Computed values

| Compound | Symmetry | Case | Theory | Result |
|---|---|---|---|---|
| TiMoSe4 | Cm, no. 8 | nanosheet, number of layers: 2 | r²SCAN+D3(BJ)-ATM | cleavage energy 0.35 J/m2 |
| CuGeP2 | I-42d | (110) surface, 5.6 Å film | r²SCAN+D3(BJ) | E_vac − EF 5.35 eV |
| GaB4P5 | Imm2, no. 44 | V(B)× (site 2 of 2), 30-atom host supercell, chemical potentials taken from the elemental phases | r²SCAN | formation energy 3.94 eV |
| ordered ZrPdAgIn0.5Al0.5 | P-4m2, no. 115 | Pb(In), sublattice concentration 1/4 | HSE12s | average DOS within approximately ±0.4 eV of the Fermi level 0.302 states/eV per atom |